Simulation summary

Calculations on V4Ta (space group R-3m) with HSE (remark: doubtful: it includes the strain energy of another functional's geometry) yield a formation energy of 0.04 eV per atom. With r2SCAN+SOC, we obtain for W3Rh (space group Pm-3n) a density of states within about 0.2 eV of the Fermi level of 1.062 states/eV per atom. Calculations on VNbC2 (space group I41/amd) with GGA-PBEsol yield a density of states within about 0.2 eV of the Fermi level of 0.503 states/eV per atom, a shear modulus (Hill average) of 209.2 GPa, a Young's modulus (Hill average) of 514.5 GPa, an elastic constant C11 of 680.7 GPa, an elastic constant C12 of 130.4 GPa and an elastic constant C13 of 135.9 GPa. With LDA, we obtain for B11 TiAg (space group P4/nmm) (+2.4% uniaxial strain along [110]) a density of states within about 0.2 eV of the Fermi level of 0.484 states/eV per atom and a mean Fermi velocity of 3.582 10⁵ m/s.